{"compound": "AuLi", "space_group": "I4₁/amd, tetragonal", "method": "r2SCAN", "remark": "without LO-TO splitting", "highest phonon wavenumber at q = 0 (without LO–TO splitting) [cm⁻¹]": 360}